Computed values

optB88-vdW//rev-vdW-DF2 predicts that the SiCH3* + H* → CH4* + Si* step on the Si-terminated (10-12) facet of TaSi2 (remark: the same calculation in rev-vdW-DF2 missed its lab check) has an activation energy E<sub>a</sub> (reference: reactants adsorbed separately) of 2.28 eV. RPBE//rev-vdW-DF2 gives the reaction Ru(acac)* + H* → Ru* + Hacac* on Ru(0001) (Hacac: acetylacetone (enol), acac: acetylacetonate) an activation energy E<sub>a</sub> (reference: reactants adsorbed separately) of 2.42 eV. optB88-vdW//rev-vdW-DF2 predicts that the reaction Ta(NH)Br4* + H* → Ta(NH)Br3* + HBr* on N-terminated ε-TaN(10-11) (remark: the same calculation in rev-vdW-DF2 missed its lab check; only an estimate, as no saddle converged; the top lies below the separated reactants or products) has an activation energy E<sub>a</sub> (reference: reactants adsorbed separately) of 1.71 eV. rev-vdW-DF2 predicts that the surface reaction CH<sub>3</sub>CHC(C)O(ads) + O(ads) → CH<sub>2</sub>CHC(C)O(ads) + OH(ads) on Mo(321) (remark: this method missed its lab check) has an activation energy E<sub>a</sub> (reference: reactants adsorbed separately) of 1.41 eV. RPBE//rev-vdW-DF2 predicts that the surface reaction CH<sub>3</sub>N(C)CH<sub>2</sub>CNCH<sub>2</sub>(ads) + O(ads) → CH<sub>3</sub>N(C)CH<sub>2</sub>CNCH(ads) + OH(ads) on Ni(111) has an activation energy E<sub>a</sub> (reference: reactants adsorbed separately) of 1.43 eV. rev-vdW-DF2 gives the reaction AlH(CH3)2Cl* + TaCl4* → Al(CH3)2Cl* + TaHCl4* on Al-terminated Al3Ta(110) (remark: this method missed its lab check; the program warned about an electronic state; the barrier may be too low, as DFT didn't follow the whole path; a much lower path may exist) an activation energy E<sub>a</sub> (reference: reactants adsorbed separately) of 1.50 eV. r²SCAN+rVV10//rev-vdW-DF2 predicts that Al(CH<sub>3</sub>)<sub>3</sub>* + TiF<sub>4</sub>* -> Al(CH<sub>3</sub>)<sub>3</sub>F* + TiF<sub>3</sub>* on γ-TiAl(110) with Al termination (remark: the same calculation in rev-vdW-DF2 missed its lab check; the energy of spin polarization is rev-vdW-DF2's; a much lower path may exist; only an estimate, as no saddle converged; the slab's lower magnetic state isn't used; further bonds break past the saddle) has an activation energy E<sub>a</sub> (reference: reactants adsorbed separately) of 1.96 eV. optB88-vdW//rev-vdW-DF2 predicts that the reaction IrCl(CO)3* + H* → Ir(CO)3* + HCl* on Si-terminated IrSi(011) (axes b < a < c) (remark: the same calculation in rev-vdW-DF2 missed its lab check; the barrier may be too low, as DFT didn't follow the whole path; a much lower path may exist) has an activation energy E<sub>a</sub> (reference: reactants adsorbed separately) of 1.33 eV. rev-vdW-DF2 gives the surface reaction CCHCHCHC(ads) + O(ads) → CCHCCHC(ads) + OH(ads) on Co(0001) (remark: this method missed its lab check) an activation energy E<sub>a</sub> (reference: reactants adsorbed separately) of 1.78 eV. RPBE//rev-vdW-DF2 predicts that CH<sub>3</sub>CH(CH<sub>2</sub>)CH<sub>3</sub> transfer from Al(CH<sub>3</sub>CH(CH<sub>2</sub>)CH<sub>3</sub>)3F* to IrF<sub>5</sub>* forming Al(CH<sub>3</sub>CH(CH<sub>2</sub>)CH<sub>3</sub>)2F* and Ir(CH<sub>3</sub>CH(CH<sub>2</sub>)CH<sub>3</sub>)F<sub>5</sub>* on Al/Ir-terminated IrAl(110) (remark: a bond is so stretched that an adsorbate may be little more than its pieces; the path may rise further; the barrier may be far too high, as the path may not begin at the reactant's lowest pose; the path may not begin at the reactant's pose; only an estimate, as no saddle converged) has an activation energy E<sub>a</sub> (reference: reactants adsorbed separately) of 3.09 eV. r²SCAN+rVV10//rev-vdW-DF2 gives the reaction between adsorbed Al(N(CH<sub>3</sub>)<sub>2</sub>)2 and adsorbed CuI that yields adsorbed Al(N(CH<sub>3</sub>)<sub>2</sub>)2I and an adsorbed Cu atom on the Al-terminated (001) surface of θ-CuAl<sub>2</sub> (remark: the same calculation in rev-vdW-DF2 missed its lab check) an activation energy E<sub>a</sub> (reference: reactants adsorbed separately) of 0.52 eV. rev-vdW-DF2 predicts that the reaction HCl* + O* → OH* + Cl* on Si-terminated CoSi2(111) (remark: this method missed its lab check) has an activation energy E<sub>a</sub> (reference: reactants adsorbed separately) of 0.05 eV. r²SCAN+rVV10//rev-vdW-DF2 gives RhCl3* + Si* -> RhCl2* + SiCl* on Rh (111) (remark: the same calculation in rev-vdW-DF2 missed its lab check; the barrier may be too low, as DFT didn't follow the whole path; the slab's lower magnetic state isn't used) an activation energy E<sub>a</sub> (reference: reactants adsorbed separately) of 0.26 eV. RPBE//rev-vdW-DF2 predicts that Al(CH<sub>3</sub>)<sub>2</sub>* + RhF<sub>6</sub>* -> Al(CH<sub>3</sub>)<sub>2</sub>F* + RhF<sub>5</sub>* on Al/Rh-terminated RhAl (110) (remark: only an estimate, as no saddle converged; the top lies below the separated reactants or products) has an activation energy E<sub>a</sub> (reference: reactants adsorbed separately) of -1.35 eV. r²SCAN+rVV10//rev-vdW-DF2 gives the reaction Ir(hfac)* + H* → Ir* + Hhfac* on Ir(211) (Hhfac: hexafluoroacetylacetone (enol), hfac: hexafluoroacetylacetonate) (remark: the same calculation in rev-vdW-DF2 missed its lab check; the saddle is only one stage's, and another may be higher; DFT didn't follow the whole path) an activation energy E<sub>a</sub> (reference: reactants adsorbed separately) of 1.96 eV. rev-vdW-DF2 predicts that the reaction H2O* + I* → HI* + OH* on Si-terminated MnP-type RhSi(011) (axes b < a < c) (remark: this method missed its lab check; a lower minimum lies just before the saddle; the saddle is mainly another motion than the bond's breaking) has an activation energy E<sub>a</sub> (reference: reactants adsorbed separately) of 0.48 eV. RPBE//rev-vdW-DF2 predicts that the reaction H2O* + I* → HI* + OH* on Si-terminated tetragonal WSi2(112) (remark: a lower minimum lies just before the saddle) has an activation energy E<sub>a</sub> (reference: reactants adsorbed separately) of 0.39 eV. RPBE//rev-vdW-DF2 predicts that the reaction NH3* + Br* → NH2* + HBr* on Si-terminated TiSi(210) (axes b < c < a) has an activation energy E<sub>a</sub> (reference: reactants adsorbed separately) of 1.90 eV. r²SCAN+rVV10//rev-vdW-DF2 predicts that the reaction Si<sub>3</sub>H<sub>8</sub>* + Br* → SiH<sub>3</sub>SiH<sub>2</sub>SiH<sub>2</sub>* + HBr* on Si-terminated tetragonal MoSi<sub>2</sub>(112) (remark: the same calculation in rev-vdW-DF2 missed its lab check) has an activation energy E<sub>a</sub> (reference: reactants adsorbed separately) of 1.30 eV. r²SCAN+rVV10//rev-vdW-DF2 gives the surface reaction Ti(CH<sub>3</sub>)<sub>2</sub>(ads) + H(ads) → Ti(CH<sub>3</sub>)(ads) + CH<sub>4</sub>(ads) on Si-terminated C49 TiSi<sub>2</sub>(021) (a < c < b setting) (remark: the same calculation in rev-vdW-DF2 missed its lab check; a bond is so stretched that an adsorbate may be little more than its pieces; the barrier may be far too high, as the path may not begin at the reactant's lowest pose; the path may not begin at the reactant's pose) an activation energy E<sub>a</sub> (reference: reactants adsorbed separately) of 1.25 eV. RPBE//rev-vdW-DF2 predicts that the elementary step CoCl<sub>2</sub>* + H* → CoCl* + HCl* on Co/Si-terminated CoSi(100) has an activation energy E<sub>a</sub> (reference: reactants adsorbed separately) of 1.41 eV. optB88-vdW//rev-vdW-DF2 predicts that the surface reaction CH<sub>2</sub>C(O)CH<sub>2</sub>O(ads) + O(ads) → CH<sub>2</sub>C(O)CHO(ads) + OH(ads) on Cu(111) (remark: the same calculation in rev-vdW-DF2 missed its lab check) has an activation energy E<sub>a</sub> (reference: reactants adsorbed separately) of 1.16 eV. optB88-vdW//rev-vdW-DF2 predicts that the reaction TiBr4* + Al* → TiBr3* + AlBr* on Al-terminated Al3Ti(110) (remark: the same calculation in rev-vdW-DF2 missed its lab check; the program warned about an electronic state) has an activation energy E<sub>a</sub> (reference: reactants adsorbed separately) of 0.54 eV. rev-vdW-DF2 predicts that the reaction of adsorbed Cp with adsorbed atomic O to form adsorbed cyclo[CCHCHCHCH] and adsorbed OH on W(110) (remark: this method missed its lab check) has an activation energy E<sub>a</sub> (reference: reactants adsorbed separately) of 1.45 eV. optB88-vdW//rev-vdW-DF2 predicts that the formation of MoF* and HF* from MoF<sub>2</sub>* and H* on the (001) facet of β-Mo<sub>2</sub>N terminated by both molybdenum and nitrogen (remark: the same calculation in rev-vdW-DF2 missed its lab check) has an activation energy E<sub>a</sub> (reference: reactants adsorbed separately) of 1.95 eV.